AsF6O2P [P-1]; rVV10; shear modulus (Hill average) 7.54 GPa; Young's modulus (Hill average) 19.39 GPa; Poisson's ratio (Hill average) 0.285
Hf2RuTa [P4/mmm]; SevenNet-l3i5 (machine-learned potential); shear modulus (Hill average) 14.90 GPa; Young's modulus (Hill average) 43.23 GPa; elastic constant C11 207.4 GPa; elastic constant C12 132.9 GPa; elastic constant C13 134.2 GPa; elastic constant C33 139.2 GPa
Al4NP3 [Amm2]; PBEsol; shear modulus (Hill average) 49.54 GPa; Young's modulus (Hill average) 127.1 GPa; Poisson's ratio (Hill average) 0.283; Vickers hardness (empirical estimate) 7.480 GPa; longitudinal speed of sound in a polycrystal 8.013 km/s; transverse speed of sound in a polycrystal 4.410 km/s
LiZrRhPb [F-43m]; PET-MAD-S 1.6 (machine-learned potential); shear modulus (Hill average) 38.51 GPa; Young's modulus (Hill average) 103.7 GPa; elastic constant C11 146.4 GPa; elastic constant C12 95.12 GPa; elastic constant C44 50.57 GPa; Poisson's ratio (Hill average) 0.346
Ba2O6RhV [Fm-3m]; PET-OMAD-S (machine-learned potential); shear modulus (Hill average) 90.80 GPa; Young's modulus (Hill average) 232.6 GPa; elastic constant C11 274.4 GPa; elastic constant C12 128.3 GPa; elastic constant C44 105.1 GPa; Poisson's ratio (Hill average) 0.281
Ag2LaMgZn2 [P-3m1]; SevenNet-0 (machine-learned potential); shear modulus (Hill average) 13.94 GPa; Young's modulus (Hill average) 38.44 GPa; elastic constant C11 88.58 GPa; elastic constant C12 48.31 GPa; elastic constant C13 37.20 GPa; elastic constant C33 64.28 GPa
LiLuTe2 [P3m1]; PET-OMat-S (machine-learned potential); shear modulus (Hill average) 8.86 GPa; Young's modulus (Hill average) 24.19 GPa; elastic constant C11 59.11 GPa; elastic constant C12 18.04 GPa; elastic constant C13 17.00 GPa; elastic constant C33 47.41 GPa
CsF7Lu2 [Cmmm]; PBEsol; shear modulus (Hill average) 33.64 GPa; Young's modulus (Hill average) 86.85 GPa; highest zone-centre vibration of the computed cell 494.8 cm⁻¹; Poisson's ratio (Hill average) 0.291; longitudinal speed of sound in a polycrystal 4.317 km/s; transverse speed of sound in a polycrystal 2.345 km/s
Zn3CdSeS2Te [Cm]; Stillinger-Weber (force field); shear modulus (Hill average) 35.18 GPa; Young's modulus (Hill average) 91.30 GPa; highest zone-centre vibration of the computed cell 425.2 cm⁻¹; energy of mixing from Zn4SeS2Te and Cd4SeS2Te in the Cm structure -15.80 meV/atom; Poisson's ratio (Hill average) 0.298; longitudinal speed of sound in a polycrystal 4.942 km/s
SeTe2Zn3 [Immm]; SevenNet-l3i5 (machine-learned potential); shear modulus (Hill average) 22.52 GPa; Young's modulus (Hill average) 59.73 GPa; Poisson's ratio (Hill average) 0.326; longitudinal speed of sound in a polycrystal 3.661 km/s; transverse speed of sound in a polycrystal 1.860 km/s; elastic Debye temperature 219.7 K
Hf2RuPd [P4/mmm]; PET-OMat-S (machine-learned potential); shear modulus (Hill average) 49.70 GPa; Young's modulus (Hill average) 135.5 GPa; elastic constant C11 241.8 GPa; elastic constant C12 119.4 GPa; elastic constant C13 144.0 GPa; elastic constant C33 192.3 GPa
CdCs2K2P2 [R-3m]; PET-MAD-S 1.6 (machine-learned potential); shear modulus (Hill average) 7.31 GPa; Young's modulus (Hill average) 19.12 GPa; elastic constant C11 28.47 GPa; elastic constant C12 10.39 GPa; elastic constant C13 5.46 GPa; elastic constant C33 51.84 GPa
ordered Mg1.5Zn0.5Au [Cmmm]; PET-OMat-S (machine-learned potential); shear modulus (Hill average) 23.36 GPa; Young's modulus (Hill average) 62.70 GPa; Poisson's ratio (Hill average) 0.342; longitudinal speed of sound in a polycrystal 3.445 km/s; transverse speed of sound in a polycrystal 1.688 km/s; elastic Debye temperature 215.5 K
O4SnZr [I4_1md]; PET-OMAD-S (machine-learned potential); shear modulus (Hill average) 66.17 GPa; Young's modulus (Hill average) 178.0 GPa; highest zone-centre vibration of the computed cell 742.1 cm⁻¹; energy of mixing from SnO2 and ZrO2 in the P42/mnm structure 31.86 meV/atom; Poisson's ratio (Hill average) 0.345; longitudinal speed of sound in a polycrystal 6.786 km/s
SrSe [P63/mmc]; r2SCAN; shear modulus (Hill average) 27.54 GPa; Young's modulus (Hill average) 68.34 GPa; elastic constant C11 75.82 GPa; elastic constant C12 30.20 GPa; elastic constant C13 20.74 GPa
Be2Cd3SSe4 [R3m]; SevenNet-l3i5 (machine-learned potential); shear modulus (Hill average) 14.98 GPa; Young's modulus (Hill average) 40.72 GPa; elastic constant C11 61.68 GPa; elastic constant C12 35.73 GPa; elastic constant C13 34.71 GPa; elastic constant C33 115.2 GPa
AuLaS2 [Pnnm]; PBEsol; shear modulus (Hill average) 18.57 GPa; Young's modulus (Hill average) 49.83 GPa; Poisson's ratio (Hill average) 0.342; longitudinal speed of sound in a polycrystal 3.376 km/s; transverse speed of sound in a polycrystal 1.654 km/s
In7N3Sb4 [R3]; PET-OMat-S (machine-learned potential); shear modulus (Hill average) 24.70 GPa; Young's modulus (Hill average) 64.90 GPa; elastic constant C11 95.08 GPa; elastic constant C12 36.51 GPa; elastic constant C13 38.45 GPa; elastic constant C33 106.0 GPa
AlGa6N7 [I-4m2]; PET-OMat-S (machine-learned potential); shear modulus (Hill average) 108.6 GPa; Young's modulus (Hill average) 268.5 GPa; elastic constant C11 341.4 GPa; elastic constant C12 41.46 GPa; elastic constant C13 125.5 GPa; elastic constant C33 257.5 GPa
ordered BeZn2Se2S0.5Te0.5 [P1]; PET-MAD-S 1.6 (machine-learned potential); shear modulus (Hill average) 34.18 GPa; Young's modulus (Hill average) 86.80 GPa; Poisson's ratio (Hill average) 0.270; longitudinal speed of sound in a polycrystal 4.689 km/s; transverse speed of sound in a polycrystal 2.632 km/s; elastic Debye temperature 315.2 K
ordered Rb0.8K0.2H [R-3m]; PET-OMAD-S (machine-learned potential); shear modulus (Hill average) 9.12 GPa; Young's modulus (Hill average) 22.47 GPa; elastic constant C11 25.31 GPa; elastic constant C12 6.98 GPa; elastic constant C13 9.00 GPa; elastic constant C33 24.91 GPa
ordered GeS0.125Se0.75Te0.125 [Cmmm]; PBEsol; shear modulus (Hill average) 47.48 GPa; Young's modulus (Hill average) 114.5 GPa; Poisson's ratio (Hill average) 0.206; longitudinal speed of sound in a polycrystal 4.699 km/s; transverse speed of sound in a polycrystal 2.859 km/s; elastic Debye temperature 337.1 K
MgNiPtZn [I-4m2]; PET-OMat-S (machine-learned potential); shear modulus (Hill average) 53.10 GPa; Young's modulus (Hill average) 140.4 GPa; elastic constant C11 183.5 GPa; elastic constant C12 96.77 GPa; elastic constant C13 116.0 GPa; elastic constant C33 157.9 GPa
ordered HgS0.2Se0.8 [R3m]; PBEsol; shear modulus (Hill average) 14.38 GPa; Young's modulus (Hill average) 39.57 GPa; elastic constant C11 77.39 GPa; elastic constant C12 42.75 GPa; elastic constant C13 37.96 GPa; elastic constant C33 83.65 GPa
La3NOSSe [Cm]; SevenNet-0 (machine-learned potential); shear modulus (Hill average) 25.42 GPa; Young's modulus (Hill average) 64.06 GPa; highest zone-centre vibration of the computed cell 469.2 cm⁻¹; energy of mixing from La3NOS2 and La3NOSe2 in the C2/m structure 4.149 meV/atom; Poisson's ratio (Hill average) 0.260; longitudinal speed of sound in a polycrystal 3.734 km/s
CuGa2PSe2 [I-4m2]; PET-OMat-S (machine-learned potential); shear modulus (Hill average) 33.76 GPa; Young's modulus (Hill average) 86.33 GPa; elastic constant C11 117.3 GPa; elastic constant C12 28.50 GPa; elastic constant C13 49.50 GPa; elastic constant C33 95.17 GPa
ordered Sr2Zn0.5Cd0.5Bi2 [Cm]; SevenNet-l3i5+D3(BJ) (machine-learned potential) (remark: doubtful: it relaxed to a cell whose proportions differ from the given one's by over 8%); shear modulus (Hill average) 12.61 GPa; Young's modulus (Hill average) 33.08 GPa; highest zone-centre vibration of the computed cell 136.0 cm⁻¹; energy of mixing from Sr2CdBi2 and Sr2ZnBi2 in the Cmc21 structure 2.357 meV/atom; Poisson's ratio (Hill average) 0.311; longitudinal speed of sound in a polycrystal 2.583 km/s
Co3Ni5 [P2/m]; EAM (force field); shear modulus (Hill average) 76.59 GPa; Young's modulus (Hill average) 201.1 GPa; Poisson's ratio (Hill average) 0.313; longitudinal speed of sound in a polycrystal 5.629 km/s; transverse speed of sound in a polycrystal 2.937 km/s; elastic Debye temperature 440.0 K
AcLi2NaP2 [P-3m1]; MACE-MPA-0 (machine-learned potential); shear modulus (Hill average) 37.04 GPa; Young's modulus (Hill average) 89.55 GPa; elastic constant C11 109.5 GPa; elastic constant C12 25.30 GPa; elastic constant C13 30.63 GPa; elastic constant C33 74.56 GPa
LaPdGa5 [P4/mmm]; PBEsol; shear modulus (Hill average) 46.31 GPa; Young's modulus (Hill average) 117.0 GPa; elastic constant C11 161.2 GPa; elastic constant C12 31.32 GPa; elastic constant C13 50.96 GPa; elastic constant C33 153.4 GPa
Hg5Mg2Se2Te5 [R3m]; SevenNet-0 (machine-learned potential); shear modulus (Hill average) 9.80 GPa; Young's modulus (Hill average) 26.98 GPa; elastic constant C11 50.80 GPa; elastic constant C12 29.27 GPa; elastic constant C13 27.39 GPa; elastic constant C33 58.42 GPa
Al3CuSi2Zr3 [P-62m]; PET-MAD-S 1.6 (machine-learned potential); shear modulus (Hill average) 62.85 GPa; Young's modulus (Hill average) 161.1 GPa; elastic constant C11 180.1 GPa; elastic constant C12 79.02 GPa; elastic constant C13 100.1 GPa; elastic constant C33 190.1 GPa